DFT results

formula & symmetry & method & result & lab value \\
\hline
FeTeS & Pmn21 & r2SCAN shifted to the HSE06 gap & refractive index n_a at 589 nm 4.60; refractive index along the b axis at 589 nm 5.05; refractive index n_c at 589 nm 5.32 & - \\
NaBaUCl6 & P-31c & r2SCAN+U shifted to the HSE06 gap & refractive index at 589 nm (E ⊥ c) 1.71; refractive index n_c at 589 nm 1.70 & - \\
C8H5Mn2NO8 & P-1 & r2SCAN+rVV10 shifted to the HSE06 gap & n (λ = 589 nm, E at 28° to a) 1.62; refractive index at 589 nm at 11° to the c axis 1.93; n(589 nm, E nearly ⊥ ac) 1.95 & - \\
SrCd(OH)2Cl2 & P3m1 & r2SCAN+rVV10 shifted to the HSE06 gap & refractive index at 589 nm (E ⊥ c) 1.78; refractive index n_c at 589 nm 1.76 & - \\
tetragonal lutetium lithium fluoride & - & r2SCAN shifted to the HSE06 gap & refractive index at 589 nm (E ⊥ c) 1.50; refractive index n_c at 589 nm 1.51 & refractive index = 1.468 (scheelite, at 632.8 nm, in the basal plane, 300 K), refractive index = 1.494 (scheelite, at 632.8 nm, along c, 300 K) \\
BaLaNiSe3 & Cmcm & r2SCAN+rVV10 shifted to the HSE06 gap & refractive index n_a at 589 nm 2.77; refractive index along the b axis at 589 nm 2.18; refractive index n_c at 589 nm 2.16 & - \\
BiCdO2Br & P21/m & r2SCAN+rVV10 shifted to the HSE06 gap & n (λ = 589 nm, E at 27° to a) 2.20; refractive index along the b axis at 589 nm 2.23; refractive index at 589 nm at 16° to the c axis 2.29 & - \\
Y2SnS4 & C2/m & r2SCAN+rVV10 shifted to the HSE06 gap & refractive index at 589 nm at 20° to the c axis 2.91; refractive index along the b axis at 589 nm 2.97; n (λ = 589 nm, E at 45° to a) 3.36 & - \\
RbCoZrSe3 & P21/m & r2SCAN+rVV10 shifted to the HSE06 gap & n (λ = 589 nm, E at 26° to a) 2.66; refractive index along the b axis at 589 nm 3.15; refractive index at 589 nm at 50° to the c axis 3.59 & - \\
Cs2TiPo3O12 & R-3m & r2SCAN shifted to the HSE06 gap & refractive index at 589 nm (E ⊥ c) 2.64; refractive index n_c at 589 nm 2.87 & - \\
bismuth orthoarsenate (BiAsO4) & I41/amd & r2SCAN shifted to the HSE06 gap+SOC & refractive index at 589 nm (E ⊥ c) 2.15; refractive index n_c at 589 nm 2.23 & BiAsO4 (tetrarooseveltite, scheelite type, I41/a): refractive index = 2.2 (at 589 nm, mean index) \\
barium trisulfide (BaS3) & P21212 & r2SCAN+rVV10 shifted to the HSE06 gap & refractive index n_a at 589 nm 2.17; refractive index along the b axis at 589 nm 2.85; refractive index n_c at 589 nm 2.75 & - \\
K3ErSi3O8(OH)2 & Pnma & r2SCAN shifted to the HSE06 gap & refractive index n_a at 589 nm 1.60; refractive index along the b axis at 589 nm 1.58; refractive index n_c at 589 nm 1.59 & - \\
NaSrNb2O6F & I-4m2 & r2SCAN shifted to the HSE06 gap & refractive index at 589 nm (E ⊥ c) 1.95; refractive index n_c at 589 nm 1.91 & - \\
C16H28N2O16S2 & P-1 & r2SCAN+rVV10 shifted to the HSE06 gap & principal refractive index at 589 nm (15° from b) 1.53; n (λ = 589 nm, E at 19° to a) 1.77; refractive index at 589 nm at 12° to the c axis 1.84 & - \\
Ni2Fe3Sb(PO4)6 & R3 & r2SCAN+U shifted to the HSE06 gap & refractive index at 589 nm (E ⊥ c) 1.78; refractive index n_c at 589 nm 1.79 & - \\
Cs2LiAs & Cmcm & r2SCAN+rVV10 shifted to the HSE06 gap & refractive index n_a at 589 nm 3.09; refractive index along the b axis at 589 nm 3.39; refractive index n_c at 589 nm 3.25 & - \\
CsTbSnI6 & P312 & r2SCAN+rVV10 shifted to the HSE06 gap & refractive index at 589 nm (E ⊥ c) 2.23; refractive index n_c at 589 nm 2.13 & - \\
C10H8N2O5 & Ima2 & r2SCAN+rVV10 shifted to the HSE06 gap & refractive index n_a at 589 nm 1.50; refractive index along the b axis at 589 nm 2.07; refractive index n_c at 589 nm 2.11 & - \\
K3BiPu2O9 & Cm & r2SCAN shifted to the HSE06 gap & n (λ = 589 nm, E at 34° to a) 2.33; refractive index at 589 nm at 35° to the c axis 2.77; refractive index along the b axis at 589 nm 2.78 & - \\
CuScS2 & Pnma & r2SCAN shifted to the HSE06 gap & refractive index n_a at 589 nm 3.05; refractive index along the b axis at 589 nm 3.24; refractive index n_c at 589 nm 3.32 & - \\
CaPt(PO4)2 & P-3 & r2SCAN shifted to the HSE06 gap & refractive index at 589 nm (E ⊥ c) 1.95; refractive index n_c at 589 nm 2.05 & - \\
Ba2GaTaO6 & R-3m & r2SCAN shifted to the HSE06 gap & refractive index at 589 nm (E ⊥ c) 2.05; refractive index n_c at 589 nm 2.07 & - \\
Rb3Bi2NpSe6 & C2/m & r2SCAN+rVV10 shifted to the HSE06 gap & refractive index along c* at a wavelength of 589 nm 2.60; n (λ = 589 nm, E at 29° to a) 2.87; principal refractive index at 589 nm (29° from b) 2.87 & - \\